DFT results

Si–F bond scission in SiF* to give Si* and F* on Ni/Si-terminated NiSi(111); RPBE//rev-vdW-DF2 (remark: not checked against measurements); ΔrE for separately adsorbed species -0.36 eV
decomposition of adsorbed SiHN(C(CH3)(NCH3))(CH3) to adsorbed N,N'-dimethylacetamidinate and adsorbed SiH over Ni(111), Me-amd: N,N'-dimethylacetamidinate; r²SCAN+rVV10//rev-vdW-DF2 (remark: the same calculation in rev-vdW-DF2 missed its lab check); transition-state energy relative to the adsorbed reactant 0.26 eV
Co–Sn pair (neutral atoms, isolated), putative electronic ground state; scalar-relativistic r²SCAN; highest occupied molecular orbital energy at a separation of 0.3 Å -4.20 eV; highest occupied molecular orbital energy at a separation of 0.35 Å -4.19 eV; highest occupied molecular orbital energy at a separation of 0.4 Å -5.82 eV; highest occupied molecular orbital energy at a separation of 0.45 Å -5.82 eV; highest occupied molecular orbital energy at a separation of 0.5 Å -5.26 eV; highest occupied molecular orbital energy at a separation of 0.6 Å -4.67 eV
gaseous RhH(PF3)3, name: hydridotris(trifluorophosphine)rhodium; ωB97M-V//ωB97X-D3(BJ); P 3p contribution to the orbital occupied by the extra electron at the optimized anion geometry 29 %; Rh 4d contribution to the orbital occupied by the extra electron at the optimized anion geometry 26 %; H 1s contribution to the orbital occupied by the extra electron at the optimized anion geometry 22 %; F 2p contribution to the orbital occupied by the extra electron at the optimized anion geometry 6 %; Rh 5s contribution to the orbital occupied by the extra electron at the optimized anion geometry 5 %; proportion of the added electron's orbital lying outside the occupied shells of the free atoms at the optimized anion geometry 10 %